First-principles data

Q: What does LDA give for cubic perovskite CsHgF<sub>3</sub> (-2.4% equibiaxial strain in (111)) (remark: doubtful)?
A: The hole effective mass (harmonic mean over directions) is 0.736 m0.

Q: What does LDA give for HfTi<sub>2</sub>S<sub>6</sub> [No. 162] (remark: without LO-TO splitting)?
A: The highest-frequency Γ mode without LO–TO splitting is 362 cm⁻¹.

Q: What does GGA-PBEsol give for Li<sub>2</sub>HfBr<sub>6</sub> [No. 148]?
A: The electron effective mass is 1.94 m0.

Q: What does GGA-PBEsol give for Mg4AlNbO8 [F-43m]?
A: The computed lowest direct bandgap is 3.696 eV.

Task: estimate the HSE12 result for ZrCu<sub>2</sub>Ni<sub>2</sub>Ga [No. 44] (-1% equibiaxial strain in (001)).
Answer: atomic volume 13.2 Å^3/atom

Task: estimate the r²SCAN result for MgAl<sub>2</sub>O<sub>4</sub> spinel [No. 227] (+1.2% uniaxial strain parallel to [111]).
Answer: computed lowest direct bandgap 6.090 eV

Task: estimate the SevenNet-l3i5 (machine-learned potential) result for MnCo4Cd2In [Pmmm] (remark: doubtful: it relaxed to a cell whose proportions differ from the given one's by over 8%).
Answer: bulk elastic modulus 120 GPa

Task: estimate the r²SCAN result for WV [No. 221].
Answer: DOS near E<sub>F</sub> (about ±0.2 eV) 0.819 states/eV per atom and mean carrier speed at the Fermi energy 5.782 10⁵ m/s

Q: What does HISS give for CsKPdI<sub>3</sub>Cl [No. 6]?
A: The computed bandgap is 2.38 eV.

Q: What does HSE give for ordered Mg<sub>0.75</sub>Cd<sub>0.25</sub>O [No. 47]?
A: The computed bandgap is 3.29 eV.

Task: estimate the HSE result for ZrTiNbN<sub>3</sub> [No. 156] (remark: without LO-TO splitting).
Answer: highest-frequency Γ mode without LO–TO splitting 569 cm⁻¹

Task: estimate the HISS result for Sc<sub>2</sub>Ga<sub>2</sub>AlAs<sub>5</sub> [No. 119].
Answer: computed bandgap 1.87 eV

Q: What does HSE12s give for ordered HgSe<sub>0.75</sub>Te<sub>0.25</sub> [No. 38]?
A: The computed bandgap is 0.00 eV.

Q: What does PET-OMat-S (machine-learned potential) give for SrPdZn<sub>3</sub> [No. 107]?
A: The atomic volume is 20.8 Å^3/atom.

Task: estimate the vdW-DF-cx result for AlZn<sub>3</sub> [No. 221] (fixed AlPd<sub>3</sub> cell).
Answer: lowest optical phonon frequency at Γ (imaginary shown as negative) 112.5 cm⁻¹

Task: estimate the HSE result for K<sub>2</sub>AuBr<sub>2</sub>Cl<sub>2</sub> [No. 65].
Answer: bulk elastic modulus 12 GPa